{"formula": "Mg4PtCu2", "sg": "R-3m, rhombohedral", "xc": "r2SCAN meta-GGA", "electrons per atom (filled shells, Pt 5d)": 9.4, "band centre from the Fermi level (filled shells, Pt 5d) [eV]": -3.46, "electrons per atom (filled shells, Cu 3d)": 9.9, "band centre from the Fermi level (filled shells, Cu 3d) [eV]": -3.08}
{"formula": "LaNi2Bi2", "sg": "P4/nmm, tetragonal", "xc": "r2SCAN meta-GGA", "resistivity times mean free path along worst axis [×10⁻¹⁶ Ω m²]": 32.1}
{"formula": "BaYMnS4", "sg": "P-1, triclinic", "xc": "HSE06 hybrid DFT", "calculated band gap [eV]": 1.2}
{"formula": "PbRuF6", "sg": "P-1", "xc": "r2SCAN meta-GGA", "mean Bader basin volume (Pb) [Å³]": 21.7, "mean Bader basin volume (Ru) [Å³]": 10.5, "mean Bader basin volume (F) [Å³]": 15.2}